{"compound": "InGaZnO4 quenched into the amorphous state at 3 K ps⁻¹", "system": "O atom (neighbours Ga at 1.81 Å (which has 4 O), In at 2.13 Å (6 O), In at 2.20 Å (5 O), In at 2.63 Å (5 O); 2.5 Å from the defect) at an O vacancy (charge 0; the missing O was bonded to 2 In and 1 Ga; nearest metals Ga at 1.5 Å, In at 1.8 Å, In at 2.4 Å, Zn at 3.2 Å and Zn at 3.2 Å)", "method": "r²SCAN", "remark": "such values missed their lab check; a learned potential made the glass", "¹⁷O C_Q [MHz]": 3.65, "electric-field-gradient (EFG) asymmetry η": 0.78}